Computed values

When the Zn_Al (q = 0) defect in Y2ZnAl (Amm2) (calculated in a cell of 24 atoms) is calculated with PBEsol, the density of states within about 0.4 eV of the Fermi level is 1.027 states/eV per atom.
We ran PBEsol on the W_Mo defect in Mo2GaC MAX phase (P63/mmc) (1 of 16 replaced) and found that its density of states within about 0.4 eV of the Fermi level is 0.577 states/eV per atom.
We ran HSE06 on the C_N defect (next to 5 Ti and 1 Zr) in ZrTi2Nb2N5 (I4mm) (1 of 25 replaced) and found that its density of states within about 0.4 eV of the Fermi level is 0.304 states/eV per atom.
When VW (Fd-3m) is calculated with HISS, the density of states within about 0.4 eV of the Fermi level is 0.792 states/eV per atom.
When HfTi7Zn4N4 (Aem2) (long dopant–dopant distance) is calculated with PBEsol, the density of states within about 0.4 eV of the Fermi level is 0.526 states/eV per atom and the interaction energy of the pair (negative for attraction) is 0.002 eV.
We ran HSE06 on Ti2As (Pnma) and found that its density of states within about 0.4 eV of the Fermi level is 0.558 states/eV per atom.
When a neutral Ti vacancy in TiW3 (Fm-3m) (32-atom cell) is calculated with PBEsol, the density of states within about 0.4 eV of the Fermi level is 0.755 states/eV per atom.
We ran v2-sregTM on pyrite-type iridium dioxide (remark: doubtful: the average over energy may be far from the value at the Fermi level itself, and can even change the other way) and found that its density of states within about 0.4 eV of the Fermi level is 0.630 states/eV per atom.